At the PBEsol on r2SCAN geometries level, an Zn atom inserted into amorphous Al₃O₃N (midgap Fermi level) (remark: not checked against measurements; a learned potential made the glass) shows a preferred charge state of 2 e.
At the HSE06 on r2SCAN geometries level, Te on Si's site at the Lomer edge dislocation in Si (Fd-3m) (Burgers vector 1/2⟨110⟩, line along ⟨110⟩, glide plane (001), core structure: 5/7 ring, one defect per 15.4 Å of line) (remark: not checked against measurements; the crystal between the cell's cores is strongly sheared) shows a lowest-formation-energy charge state in the dislocation core, EF at midgap of 1 e, an equilibrium charge state q in the bulk for EF = E_VBM + Eg/2 of 2 e, a (+1/0) transition level above the bulk valence band maximum for the defect at the dislocation core of 0.65 eV, a charge transition level ε(+2/+1) in the bulk, relative to the VBM of 0.76 eV and a charge transition level ε(+1/0) in the bulk, relative to the VBM of 1.03 eV.
At the HSE06 on r2SCAN geometries level, Sn_Si at the Si core of the basal-plane 90° Shockley partial dislocation in SiC (#186) (4H polytype, Burgers vector 1/3⟨1-100⟩, line along ⟨11-20⟩, glide plane (0001), core structure: glide set, with the double-period reconstruction, one defect per 12.3 Å of line) (remark: not checked against measurements) shows a lowest-formation-energy charge state in the dislocation core, EF at midgap of 0.00 e and an equilibrium charge state q in the bulk for EF = E_VBM + Eg/2 of 0.00 e.
At the r2SCAN level, an Be atom inserted into amorphous InGaZnO₄ (midgap Fermi level) (remark: not checked against measurements; a learned potential made the glass) shows a preferred charge state of 2 e.
At the DD-PBE0 on r2SCAN geometries level, an excess Mg atom dissolved in porous OSG (SiCOH) at two methyl groups per three Si (midgap Fermi level) (remark: not checked against measurements; the glass is a bond-switching model) shows a preferred charge state of 2 e.
According to PBEsol on r2SCAN geometries, an Cu atom inserted into amorphous SiO₂ (midgap Fermi level) (remark: not checked against measurements; a learned potential made the glass) has a preferred charge state of 1 e.
According to DD-PBE0 on r2SCAN geometries, an extra Ru atom in fluorosilicate glass (SiOF) with 7% F (Fermi level at mid-gap) (remark: not checked against measurements; the glass is a bond-switching model) has a preferred charge state of 1 e.
At the HSE06 on r2SCAN geometries level, an Co atom inserted into amorphous Si₃N₄ (midgap Fermi level) (remark: not checked against measurements; a learned potential made the glass; the guest binds to a flaw of the glass in some cells) shows a preferred charge state of 1 e.
At the PBEsol on r2SCAN geometries level, an Zn atom inserted into amorphous SiO₂ (midgap Fermi level) (remark: not checked against measurements; a learned potential made the glass; no lower charge was tried) shows a preferred charge state of 0.00 e.
At the HSE06 on r2SCAN geometries level, Lomer edge dislocation with an Cu interstitial in Ge (#227) (Burgers vector 1/2⟨110⟩, line along ⟨110⟩, glide plane (001), core structure: 5/7 ring, one defect per 16.1 Å of line) (remark: not checked against measurements; an electronic state is unsure; the crystal between the cell's cores is strongly sheared) shows a lowest-formation-energy charge state in the dislocation core, EF − EV = 12% of Eg of 1 e and an equilibrium charge state q in the bulk for EF = E_VBM + 12% of Eg of 1 e.
At the DD-PBE0 on r2SCAN geometries level, an extra La atom in amorphous Ga2O3 (Fermi level at mid-gap) (remark: not checked against measurements; a learned potential made the glass) shows a preferred charge state of 3 e.
At the r2SCAN level, an Al atom inserted into amorphous Si₂N₂O (midgap Fermi level) (remark: not checked against measurements; a learned potential made the glass; the guest binds to a flaw of the glass in some cells) shows a preferred charge state of 1 e.
According to PBEsol on r2SCAN geometries, an extra Sb atom in amorphous Al2O3 (Fermi level at mid-gap) (remark: not checked against measurements; a learned potential made the glass) has a preferred charge state of 1 e.
According to PBEsol on r2SCAN geometries, an extra Mo atom in amorphous Zr2Al2O7 (Fermi level at mid-gap) (remark: not checked against measurements; a learned potential made the glass) has a preferred charge state of 3 e.
According to PBEsol on r2SCAN geometries, an K atom inserted into amorphous Si₂N₂O (midgap Fermi level) (remark: not checked against measurements; a learned potential made the glass; the guest binds to a flaw of the glass in some cells) has a preferred charge state of 1 e.
At the r2SCAN level, an extra La atom in hydrogenated amorphous silicon carbide (SiC:H) with 42% H (midgap Fermi level) (remark: not checked against measurements; the glass is a bond-switching model) shows a preferred charge state of 1 e.
At the HSE06 on r2SCAN geometries level, an extra Ca atom in hydrogenated amorphous silicon nitride (SiN:H) with 20% H (Fermi level at mid-gap) (remark: not checked against measurements; the glass is a bond-switching model; no lower charge was tried; the guest binds to a flaw of the glass in some cells) shows a preferred charge state of 0.00 e.
At the r2SCAN+rVV10 on r2SCAN geometries level, an extra Cu atom in fluorosilicate glass (SiOF) with 7% F (midgap Fermi level) (remark: not checked against measurements; the glass is a bond-switching model) shows a preferred charge state of 1 e.
At the DD-PBE0 on r2SCAN geometries level, an isolated Li atom dissolved in sp²-bonded a-BN (midgap Fermi level) (remark: not checked against measurements; the glass is a bond-switching model) shows a preferred charge state of 1 e.
According to r2SCAN+rVV10 on r2SCAN geometries, an La atom inserted into amorphous SiO₂ (midgap Fermi level) (remark: not checked against measurements; a learned potential made the glass) has a preferred charge state of 1 e.
According to HSE06 on r2SCAN geometries, an extra Ag atom in amorphous As2Se3 (Fermi level at mid-gap) (remark: the same calculation in r2SCAN missed its lab check; a learned potential made the glass; no lower charge was tried; the guest binds to a flaw of the glass in some cells) has a preferred charge state of -1 e.
At the HSE06 on r2SCAN geometries level, interstitial Cl at the Cd core of the 30° Shockley partial in CdTe (F-43m) (Burgers vector 1/6⟨112⟩, line along ⟨110⟩, glide plane (111), core structure: glide set, unreconstructed, one defect per 18.5 Å of line) (remark: not checked against measurements) shows a lowest-formation-energy charge state in the dislocation core, EF at midgap of -1 e, an equilibrium charge state q in the bulk for EF = E_VBM + Eg/2 of -1 e and a charge transition level ε(+1/-1) in the bulk, relative to the VBM of 0.71 eV.
According to HSE06 on r2SCAN geometries, an interstitial La in phosphosilicate glass, one P to every eight Si (midgap Fermi level) (remark: not checked against measurements; the glass is a bond-switching model) has a preferred charge state of 1 e.
At the HSE06 on r2SCAN geometries level, an extra Mo atom in fluorosilicate glass (SiOF) with 7% F (Fermi level at mid-gap) (remark: not checked against measurements; the glass is a bond-switching model) shows a preferred charge state of 1 e.